Calculated properties

Crystal & Symmetry & Theory & Result \\
\hline
Co$_{3}$CuAl$_{4}$ & Im-3m & r²SCAN & incompressibility 159 GPa \\
Y$_{2}$NiSnSe$_{6}$ & Pnma & r2SCAN+rVV10 & computed VBM–CBM gap 0.00 eV \\